[Cu(H₂O)₄]⁺(aq) + HS⁻(aq) ⇌ [Cu(HS)(H₂O)](aq) + 3 H₂O (ligand, in any protonation state: sulfide) was studied in r2SCAN-D4/SMD//B3LYP-D4 with no outer waters (remark: the same calculation in ωB97M-V/SMD missed its lab check; the method's mean absolute error on like measurements is 8.8 log units), where its common logarithm of the equilibrium binding constant at 25 °C equals 21.7.
Within PBEsol, a single Ir vacancy at the (1/2)a⟨110⟩ edge dislocation in Ir (iridium) (Fm3̄m, #225) (1/2⟨110⟩(111) slip system, dislocation line along ⟨112⟩, one defect every 9.4 Å along the dislocation) (remark: the same calculation in r2SCAN missed its lab check in other metals) is found to have a defect–dislocation binding energy, positive for attraction of 0.98 eV.
An In atom (bonded to 4 O; to 5 O without the defect; 2.33 Å from the defect) at an O vacancy holding two H (charge +2; as one H on metal and a hydroxyl; the missing O was bonded to 3 In; nearest metals In at 1.8 Å, In at 2.3 Å, In at 2.3 Å, In at 3.2 Å and In at 3.6 Å) in amorphous 10:1:1 indium-gallium-zinc oxide was studied in r²SCAN (remark: such values missed their lab check, which had only other elements; a learned potential made the glass), where its ¹¹⁵In quadrupolar coupling constant C_Q equals -283 MHz and its EFG tensor asymmetry equals 0.34.
Within LDA, (La + Cl)-doped rutile TiO₂ (8-f.u. cell, 2 Ti replaced with La, 2 O replaced with Cl) (lowest-energy arrangement identified, zero stress, space group P1, ideal rutile cell setting with a ≤ b) (remark: not checked against measurements; the rutile cell is probably only metastable; the rutile cell is partly reconstructed) is found to have a cell parameter a of 5.133 Å, a b-axis length of 5.144 Å, a length of lattice vector c of 3.123 Å, a volume per formula unit of 39.82 Å³ and a maximum deviation of the cell angles from 90° of 14.3 degrees.
Within HSE06 on r2SCAN+rVV10 geometries, calcium- and hafnium-codoped wurtzite AlN, with 8.33% and 8.33% of cation sites occupied, respectively ((0001) film, equibiaxial strain -3%, one SQS realization, cell contents Al₄₀Ca₄Hf₄N₄₈) (remark: this method missed its lab check) is found to have a calculated electronic band gap (counting any defect levels) of 3.62 eV.
Within r²SCAN, a Zn atom (bonded to 4 O; 3.44 Å from the defect) at interstitial H (charge -1; as H on metal; nearest metals Ga at 1.5 Å, Zn at 2.2 Å, Zn at 2.3 Å, Zn at 2.9 Å and Zn at 3.4 Å) in amorphous Ga-Zn oxide (Ga:Zn = 1:2) (remark: not checked against measurements; a learned potential made the glass; usually not the lowest form at this charge; without the cell's charged background, about 0.2 eV higher per unit of positive charge; with the core hole its sign may differ) is found to have a Zn 1s binding energy shift in the initial-state approximation, relative to the Zn mean in the pristine film of 0.18 eV and an initial-state Zn 1s core-level binding energy shift relative to the same atom in the defect-free structure of -0.14 eV.
[VCl₂(H₂O)₄]+ in aqueous media (octahedrally coordinated, triplet spin state) was studied in ωB97M-V/SMD//B3LYP-D4 with no outer waters, where its intrinsic atomic orbital (IAO) charge of the V atom equals 1.39 e, its average Cl ligand charge (IAO) equals -0.60 e, its average IAO charge per water ligand equals 0.20 e, its partial charge on the most positive H atom from intrinsic atomic orbital analysis equals 0.451 e and its V spin population equals 1.96.
Within r²SCAN, an In atom (with a share of the trapped electrons; neighbours O at 2.05, 2.18 and 2.22 Å; nearest metal In at 2.95 Å; 3.88 Å from the defect) at interstitial H (charge -1; as a hydroxyl; nearest metals In at 2.6 Å, In at 2.6 Å, Zn at 2.7 Å, In at 2.7 Å and In at 2.9 Å) in amorphous In-Zn-O with In:Zn = 1:1 (remark: not checked against measurements; a learned potential made the glass; it may ionize in a larger cell; metals trap two of the electrons, and in HSE06 such forms are almost never as stable as charge +1; without the cell's charged background, about 0.2 eV higher per unit of positive charge; with the core hole its sign may differ) is found to have an In 1s binding energy shift in the initial-state approximation, relative to the In mean in the pristine film of 0.56 eV and an initial-state In 1s core-level binding energy shift relative to the same atom in the defect-free structure of -0.01 eV.